Computed values

* Be5Sb2SiTe4 in P-4m2: HSE theoretical E_g (direct) 1.72 eV
* (10-1) CaNi3O5 surface in P21/m: r²SCAN workfunction 3.83 eV
* MnPtO4 in P2/c: r2SCAN+U magnetic moment per atom 0.00 μB/atom
* PaSn2Ge in P4/mmm: r²SCAN theoretical electronic band gap 0.00 eV
* La2HfO5 in Pnma, temperature: 300: HSE component of the lattice thermal conductivity tensor along c at room temperature (DFT-HSE06, BTE) 3.75 W/(m·K)
* cobalt thiogallate in I-4: HSE atomic volume 21.2 Å3/atom
* SmTm9Bi2Pt2Sn7Ge2SiO42 in C2/m: r²SCAN density 8.68 g/cc, E_compound − E_competing phases 41 meV per atom
* ZrWO4 in R-3m: r2SCAN+U formation energy from the elements -2.88 eV atom⁻¹
* Cu2ZnNiO4 in P4122: r2SCAN+U magnetic moment per atom 0.00 μB/atom
* Sr3Al2P4 in C2/c: r2SCAN+rVV10 rigidity modulus 34 GPa, elastic modulus (E) 86 GPa
* MnCu4Sn in F-43m: r2SCAN, quasi-harmonic to first order r2SCAN-calculated average linear thermal expansivity at room temperature 16.7 10⁻⁶/K, mean linear CTE (300–1000 K, r2SCAN) 17.2 10⁻⁶/K, average Grüneisen parameter at room temperature (r2SCAN) 2.15, r2SCAN thermal pressure coefficient at room temperature 6.14 MPa/K
* Ag2HgSiSe3S in Cm: DD-r2SCANH with spin-orbit coupling theoretical electronic band gap 1.30 eV
* ordered Cs1.5Na0.5WO3S in P-3m1: r²SCAN formation energy from the elements -2.05 eV atom⁻¹
* (211) AuBe2 surface in Fd-3m: r²SCAN workfunction 4.91 eV
* LiTa2AsTe2 in P63/mmc: r²SCAN theoretical electronic band gap 0.00 eV
* KSnSb in P63mc: r2SCAN+rVV10 density 4.31 g/cc, E_compound − E_competing phases -38 meV per atom, E_coh 2.82 eV atom⁻¹